Simulation summary

At the PBEsol+D3(BJ) level, magnesium mercury sulfide (MgHgS2) [Cm, #8] (remark: doubtful: it includes the strain energy of another functional's geometry) shows an E_form of -0.87 eV/atom.
At the DFT-PBEsol level, the (010) face of As3GaIn3N [Cm, #8] (8.1 Å thin film) shows an electron affinity of 4.36 eV.